Computed values

* Sr₂HfTiO₆ (space group Fm3̄m, #225): vdW-DF-C09 (remark: doubtful: the cell and its end members may not have kept one structure) mixing enthalpy with respect to Pm3̄m SrTiO₃ and Pm3̄m SrHfO₃ 4.935 meV/atom